DFT results

| Formula | Space group | Functional | Net moment [μB per atom] |
|---|---|---|---|
| Zr2TcIn | Fm-3m | r²SCAN+rVV10 | 0.00 |
| K2Hg6Sn | P-3m1 | r²SCAN+rVV10 | 0.00 |